First-principles data

Stillinger-Weber (force field) predicts that ZnS (P3m1) (+2% biaxial strain in the (10-10) plane) has an energy relative to the unstrained cell of 4.445 meV/atom and a mean in-plane stress, positive in tension of 1.798 GPa.
r2SCAN predicts that In<sub>6</sub>WO<sub>12</sub> (R-3) (biaxial ε<sub>∥</sub> = -3%, (0001) plane) has an energy relative to the unstrained cell of 20.46 meV/atom and a mean in-plane stress, positive in tension of -9.248 GPa.
optB88-vdW predicts that LuSbI<sub>6</sub> (C2) (biaxial ε<sub>∥</sub> = -1%, (001) plane) has an energy relative to the unstrained cell of 0.946 meV/atom and a mean in-plane stress, positive in tension of -0.335 GPa.
LDA gives InP (biaxial ε<sub>∥</sub> = -1%, (110) plane) an energy relative to the unstrained cell of 2.111 meV/atom and a mean in-plane stress, positive in tension of -1.369 GPa.
GFN1-xTB (tight binding) predicts that Ir (uniaxially strained by +1.6% along [110], zero transverse strain) has an energy relative to the unstrained cell of 5.109 meV/atom and a uniaxial stress, positive in tension of 5.245 GPa.
r²SCAN+SOC gives ordered InP<sub>0.25</sub>Sb<sub>0.75</sub> (R3m) (biaxial ε<sub>∥</sub> = -1.5%, (0001) plane) an energy relative to the unstrained cell of 4.621 meV/atom and a mean in-plane stress, positive in tension of -1.545 GPa.
PBEsol predicts that Ga<sub>2</sub>AlNP<sub>2</sub> (P3m1) (biaxial ε<sub>∥</sub> = +2%, (0001) plane) has an energy relative to the unstrained cell of 8.192 meV/atom and a mean in-plane stress, positive in tension of 3.770 GPa.
PET-MAD-S 1.6 (machine-learned potential) gives SrCa2SSe2 (Immm) (-3.6% biaxial strain in the (001) plane, other dimensions held) an energy relative to the unstrained cell of 28.48 meV/atom and a mean in-plane stress, positive in tension of -5.130 GPa.
r2SCAN predicts that ordered Hg<sub>0.4</sub>Zn<sub>0.6</sub>S (R3m) (under uniaxial strain of -1% in the [11-20] direction) has an energy relative to the unstrained cell of 0.444 meV/atom and a uniaxial stress, positive in tension of -0.653 GPa.
PET-MAD-S 1.6 (machine-learned potential) predicts that orthorhombic CsPbBr<sub>3</sub> (under uniaxial strain of -0.8% in the [010] direction) has an energy relative to the unstrained cell of 0.153 meV/atom and a uniaxial stress, positive in tension of -0.156 GPa.
r2SCAN gives Cu2ZnSnS4 (I-42m) (-1.5% uniaxial strain along [100]) an energy relative to the unstrained cell of 0.705 meV/atom and a uniaxial stress, positive in tension of -0.754 GPa.
SevenNet-0 (machine-learned potential) gives Ir<sub>3</sub>Au (R-3m) (under biaxial strain of +2% in the (0001) plane, other dimensions fixed) an energy relative to the unstrained cell of 21.82 meV/atom and a mean in-plane stress, positive in tension of 10.79 GPa.